Calculated properties

compound, case, functional, remark, result
reaction MoO2(acac)2* → MoO2(CH3C(O)CC(CH3)O)(acac)* + H* on Mo(110) precovered with 14.3 Al per nm², "1.75 nm² cell, acac: acetylacetonate", harmonic transition-state theory on r²SCAN+rVV10//rev-vdW-DF2, "the same calculation in rev-vdW-DF2 missed its lab check on clean surfaces' barriers; the barrier may be too high, as the path starts above the reactants' lowest state; may be too fast, as any rise to the separated fragments isn't counted", log10(k_f/s⁻¹) at 200 °C 2.0; log10(k_f/s⁻¹) at 300 °C 4.1; log10(k_f/s⁻¹) at 400 °C 5.5; log10 of the fraction of gas-phase collisions with the surface that lead to reaction at 300 °C 0.0
gaseous SeHEt, name: ethylhydridoselenium, binary-encounter-Bethe (BEB) theory on G0W0 levels//ωB97X-D3(BJ), not checked against measurements, total cross section for ionization by electron impact at 10 eV 0.300 Å²; total cross section for ionization by electron impact at 12 eV 0.881 Å²; total cross section for ionization by electron impact at 15 eV 2.21 Å²; total cross section for ionization by electron impact at 20 eV 4.79 Å²; total cross section for ionization by electron impact at 30 eV 8.27 Å²; total cross section for ionization by electron impact at 50 eV 10.7 Å²
melt-quenched amorphous InGaZnO4 (quench rate 270 K/ps), "Zn atom (bonded to 4 O; 3.34 Å from the defect) at interstitial H (charge -1; as a hydroxyl; nearest metals In at 2.4 Å, In at 2.6 Å, Zn at 2.6 Å, Zn at 2.8 Å and Ga at 2.9 Å)", HSE06 on r²SCAN geometries, "such values missed their lab check; a learned potential made the glass; it may ionize in a larger cell; metals trap two of the electrons, and in HSE06 such forms are almost never as stable as charge +1; includes a lasting rearrangement of the glass", ⁶⁷Zn quadrupolar coupling constant C_Q -24.9 MHz
monolayer CuInP2Se6 with a CuInP2S6-type structure, "with -2% strain applied biaxially, initialized polar and then relaxed, upward dipole", DFT-LDA, not checked against measurements; another form is lower than the polar one, "lattice constant a 6.177 Å; thickness between the outermost atomic planes 3.49 Å; 2D electric polarization along the upward surface normal 2.87 pC/m; out-of-plane electrostatic potential difference Δφ, vacuum above minus below 0.324 V; mean in-plane 2D stress, positive for tension -2.22 N/m"